First-principles data

Crystal  Space group  System  Theory  Remark  Surface energy [J/m2]
Cu₃MnS₄ (copper manganese sulfide)  P4̄3m  (2 1 1) face  r2SCAN  may be polar  0.52
Mg₂CdTe₃ (magnesium cadmium telluride)  P4₂/mmc  (1 1 0) face  r2SCAN+rVV10  -  0.27
Ta₃VP₄ (tantalum vanadium phosphide)  P6₃/mmc  (101̄1) face  r2SCAN  -  2.36
Bi₃TaO₇ (bismuth tantalum oxide)  C222₁  (0 0 1) face  r2SCAN  -  0.58